{"compound": "anti-ThCr2Si2-type BiGd2O2", "system": "+2% (001) biaxial strain, out-of-plane dimension fixed", "method": "CHGNet 0.3.0 (machine-learned potential)", "ΔE vs. the undeformed cell [meV atom⁻¹]": 7.836, "mean in-plane stress (negative in compression) [GPa]": 2.852}
{"compound": "AgK2Sb", "space_group": "Cmcm", "system": "ε_[100] = -2.25%, uniaxial", "method": "vdW-DF3-opt1", "ΔE vs. the undeformed cell [meV atom⁻¹]": 2.299, "tension-positive uniaxial stress [GPa]": -0.958}
{"compound": "CdS3TeZn3", "space_group": "Cm", "system": "ε_[100] = +3%, uniaxial", "method": "WC", "ΔE vs. the undeformed cell [meV atom⁻¹]": 3.794, "tension-positive uniaxial stress [GPa]": 1.786}
{"compound": "PbSSeSn", "space_group": "P2/m", "system": "ε_[100] = -1.5%, uniaxial", "method": "DFT-LDA", "ΔE vs. the undeformed cell [meV atom⁻¹]": 1.130, "tension-positive uniaxial stress [GPa]": -0.923}